Calculated properties

r2SCAN on r2SCAN+rVV10 geometries run on freestanding (001)-oriented antipolar Pbca ZrO2 thin film with a thickness of 6 cation layers, 10.1 × 5.3 × 5.1 Å indexing cell, bare, 1 Zr replaced by Ge per 53 Å² cell, dopants in the top cation layer (remark: the same calculation in r2SCAN+rVV10 missed its lab check) finished: segregation energy per Ge atom from the film center, negative if favored = -1.172 eV per Ge